First-principles data

tetragonal CaCu2Si2 in No. 139 by PBEsol → ρ(300 K) for 8 nm × 8 nm wire 16.7 μΩ·cm
cubic barium aluminum niobate in No. 225 by r2SCAN → net spin moment 0.0 μ_B/atom
triclinic Sr(HF)2(HF2)F in No. 1, gap: G0W0, wavelength: 150, thickness: 500 by G₀W₀@r²SCAN → calculated G0W0 band gap to which the spectrum is shifted 12.37 eV
monoclinic ScNbS4 in No. 3 by r2SCAN → cell volume per atom 22 Å3/atom